Compound & System & Theory & Remark & Result \\
\hline
aniline adsorbed on a free monolayer of MoSe2 & molecular adsorption, coverage 0.66 nm⁻² & r2SCAN+rVV10 & - & adsorbate net charge from Bader analysis 0.03 e; adsorption-induced change in vacuum level, ΔE_vac 0.04 eV \\
aqueous conversion of [Hg(C2H4NO2)2(H2O)2] (distorted octahedral, singlet, ligand bound by 2 amine N and 2 carboxyl O) to [Hg(C2H4NO2)2] (seesaw, singlet, ligand bound by 2 amine N and 2 carboxyl O) & balanced by liquid water; ligand, in any protonation state: glycinate & PBE0-D3(BJ)/SMD//B3LYP-D4 with no outer waters & not checked against measurements & standard Gibbs free energy change at 25 °C -19.3 kJ mol⁻¹ \\
Br-doped cubic ZnS (F-43m) with 6.25% of the S sites substituted (1.6×10²¹ cm⁻³) & periodic dopants in the neutral charge state, lattice vectors of the r2SCAN-relaxed undoped host & DFT-r2SCAN & not checked against measurements; rough, as the carriers share unlike valleys & average relative change in lattice parameter for an unconstrained cell 0.886 %; lattice strain Δa/a_0 normalised by the number of dopant atoms per unit volume 5.55 Å^3; calculated shift in band-gap energy when only the dopants' lattice strain is included -0.123 eV \\
the aqueous cleavage of the Sn-O bond of Sn(OH)3-OGa(OH)2(H2O) (a cluster model of an oxide of In, Ga, Zn or Sn, such as IGZO or ITO) by H2O2 (keeping its O-O bond) & 3 further explicit waters, etchant at 1 mol/L, a path on which the metal first binds the new group & ωB97M-V/SMD//B3LYP-D4 & this method missed its lab check; includes the metal's uptake of water; the metal may hold too few waters; forms with a further bridge, which can be much lower, were left out & Gibbs energy ΔG of the post-reactive complex relative to the reactants at infinite separation (25 °C) -43.1 kJ mol⁻¹ \\
zinc-blende boron monophosphide & Er dopant on a B site & r2SCAN with HSE06 band edges & - & highest stable charge state 1 e; lowest value of q among the stable charge states 0.00 e \\
aluminium nitride (AlN) & Y–vacancy defect pair (Y(Al)–V(Al)), charge -1, spin 1, about Cs symmetry, nucleus: Al with 4 N at 1.86 to 1.90 Å, 1.86 Å from the atom with the most spin, mean of 2 alike & DD-PBE0 on HSE06 geometries & - & Voronoi atomic spin population ρ 0.000 electrons \\
isolated Sb adatom at a close-packed step edge of Ni(100) & - & transition-state theory on RPBE & the same calculation in r2SCAN+rVV10 missed its lab check on barriers & hop frequency per pathway on the terrace at 25 °C 0.62 s⁻¹; hop frequency per pathway on the terrace at 100 °C 210 s⁻¹; hop frequency per pathway on the terrace at 250 °C 160000 s⁻¹; hop frequency per pathway on the terrace at 400 °C 6.5e+06 s⁻¹ \\
theta-Al₂O₃ (001) slab model (space group C2/m, 6 cation layers, no substrate) & indices based on a 11.8 × 2.9 × 5.6 Å unit cell, 2×1 supercell, coverage of 3 HF per 34 Å² on each side & PBEsol on r2SCAN+rVV10 geometries & not checked against measurements & average adsorption energy E_ads per HF molecule, referenced to the clean slab (negative if favourable) -2.091 eV \\